Calculated properties

chromium hexafluoride [R-3, no. 148] (at 4 GPa) was studied in LDA+U, where its V/N equals 9.9 Å3/atom.
the Ca-Co-Pt compound Ca2CoPt3 [R-3m, no. 166] was studied in MACE-MPA-0 (machine-learned potential) (remark: not the ground state), where its B0 equals 108 GPa.
Within PET-OMat-S (machine-learned potential), As2In3P [Cm, no. 8] is found to have a V/N of 28.6 Å3/atom.
Sr2Ti3O8 [C2/m] was studied in rigid-ion Morse (force field), where its V/N equals 13.9 Å3/atom.
Within DFT-HSE06, cesium lithium cadmium selenide (CsLiCdSe2) [Cm, no. 8] is found to have a V/N of 29.3 Å3/atom.
the Ti-Au-Zn compound TiAu2Zn [P4/mmm, no. 123] (cell parameters taken from TiAu2Al) was studied in PBEsol+DMFT, where its largest long-lived d-shell local moment in the paramagnetic state equals 0.581 Bohr magnetons, its largest instantaneous d-electron local moment equals 1.734 Bohr magnetons and its mass enhancement factor equals 1.484.
CuEuFS [P4/nmm, no. 129] was studied in DFT-PBEsol, where its net spin moment equals 1.75 μB per atom.
Within mBEEF, the Mg-La-Co-Ag compound MgLa2CoAg [P4/mmm, no. 123] is found to have a D(E) averaged from about 0.2 eV below to about 0.2 eV above EF of 0.621 states/eV per atom.
O4SiW [Pmm2, no. 25] (40% unlike-species pairs, Pmm2 ordering) was studied in DFT-PBEsol, where its D(E) averaged from about 0.4 eV below to about 0.4 eV above EF equals 0.236 states/eV per atom and its ΔE vs. I41md order equals -42.35 meV atom⁻¹.
Within DFT-r2SCAN, Cu3F8Te [C222, no. 21] (remark: doubtful: it includes the strain energy of another functional's geometry) is found to have an enthalpy of formation of -1.60 eV/atom.
Within DFT-r2SCAN, scandium silver molybdenum oxide (ScAgMo2O8) [P-3m1, no. 164] is found to have a V/N of 15.6 Å3/atom.
C10H4Cl4N2O2 [C2/c, no. 15] (at 6 GPa) was studied in HSE06+D3(BJ), where its calculated lowest direct band-gap energy E_dir equals 3.417 eV.
Within DFT-HSE06, rhodium tin telluride (RhSnTe) [P2_1/c, no. 14] ((010) plane strained biaxially by +3%, remaining dimensions unchanged) is found to have a mean nearest-neighbour (NN) spacing of 2.656 angstrom, a minimum distance from Te to its nearest neighbors of 2.714 angstrom and a longest Te bond length in the first coordination shell of 3.003 angstrom.
Hf3Sc3Rh4In6 [Amm2] was studied in revTPSS, where its calculated band gap equals 0.00 eV.
barium manganese germanide (BaMn2Ge2) [I4/mmm, no. 139] (ferromagnetic (110) planes stacked antiferromagnetically) was studied in DFT-PBEsol, where its V/N equals 20.3 Å3/atom.
CaFe4Sb12 [Im-3] (spins ferromagnetic) was studied in DFT-PBEsol, where its D(E) averaged from about 0.4 eV below to about 0.4 eV above EF equals 0.719 states/eV per atom, its spin polarization P close to the Fermi level equals -43.47 % and its maximum local spin moment equals 0.528 Bohr magnetons.
Within DFT-r2SCAN, sodium beryllium zinc phosphide (NaBe2Zn2P3) [R3m, no. 160] (50% unlike-species pairs, R3m ordering) is found to have an enthalpy of formation of -0.35 eV/atom.
Within rVV10, C12Cl8N4O2 [C2/m, no. 12] is found to have an enthalpy of formation of -0.04 eV/atom.
Within DFT-r2SCAN, Sc3VRu4 [R-3m] (-1.5% biaxial strain in the (0001) plane) is found to have an εzz (z normal to the (0001) plane) of 1.602 %.
TaCoSe5 [Cmcm] (+1.5% uniaxial strain along [100]) was studied in rVV10, where its calculated band gap equals 0.00 eV.
Within PET-OMat-S+D3(BJ) (machine-learned potential), BrClI2N4Zr4 [C2, no. 5] is found to have a V/N of 22.7 Å3/atom.
Cd2Se3TeZn2 [C2, no. 5] was studied in evGW0@r²SCAN, where its calculated lowest direct band-gap energy E_dir equals 1.820 eV.
Within TPSS, lutetium copper oxide (LuCuO2) [R-3m, no. 166] (remark: doubtful: it includes the strain energy of another functional's geometry) is found to have an enthalpy of formation of -2.39 eV/atom.
the Ta-Nb-Pd compound TaNbPd3 [P4mm, no. 99] (cell parameters taken from TaNbNi3) was studied in DFT-r2SCAN, where its mean nearest-neighbour (NN) spacing equals 2.586 angstrom and its average distance from the Pd site to its first coordination shell equals 2.615 angstrom.